Formula; Space group; System; Functional; Remark; Result
triclinic Pd13Rh2; P-1; Au-on-Rh substitution, 1 out of 4; r²SCAN; doubtful: a missing or small moment may come from starting with too little spin, or none; "net μ_spin per cell 0.000 μ_B; maximum atom-resolved spin moment 0.012 μ_B"
cubic PtSbSe(001); P2_13; 9.5 Å thick; r²SCAN; -; workfunction 4.8 eV
monoclinic Rb2Si2Se5; C2/c; -; GGA-PBEsol; -; "length of lattice vector a 16.09 Å; lattice parameter b 15.93 Å; cell length c 9.277 Å; theoretical density 3.548 g cm⁻³; mean nearest-neighbour distance 2.495 Å; angle between the a and c axes of the conventional cell 101.8 deg"
trigonal Ni8Co2MnFe; P-31m; -; LDA; doubtful: it includes the strain energy of another functional's geometry; ΔH_f 0.0 eV per atom